Computed values

Q: What does vdW-DF3-opt2 give for a Si substitutional on C in a sheet of LiCN4H2O (substituted fraction x = 1/4)?
A: The calculated widest gap near the Fermi level is 3.341 eV and the calculated gap between filled and empty levels is 3.341 eV.